Simulation summary

thermal ALD of Ru on Ru(0001) from Ru(tmm)(CO)3, then H2O, doses: 10 Pa for 2 s then 100 Pa for 10 s, with 5 s purges, tmm: trimethylenemethane by a mean-field microkinetic model on optB88-vdW//rev-vdW-DF2 (worse than guessing on published processes) (remark: this model missed its lab check; the model has no sink for the precursor's carbon, so any that stays limits growth; no growth of Ru, with solid C favoured; that may be false, as this functional puts deposition too far uphill) => net Ru gain per ALD cycle at a substrate temperature of 200 °C 0.00 atoms/nm²